Computed values

HSE06 on r²SCAN geometries predicts that an O atom (bonded to 2 In and 1 Zn; to 3 In and 1 Zn without the defect; 2.26 Å from the defect) at interstitial H (charge -1; as a hydroxyl; nearest metals Ga at 2.7 Å, In at 2.8 Å, In at 2.8 Å, Zn at 2.9 Å and In at 2.9 Å) in amorphous InGaZnO4 (a-InGaZnO4) (remark: such values missed their lab check; a learned potential made the glass; it may ionize in a larger cell; metals trap two of the electrons, and in HSE06 such forms are almost never as stable as charge +1) has a C_Q(¹⁷O) of 4.71 MHz.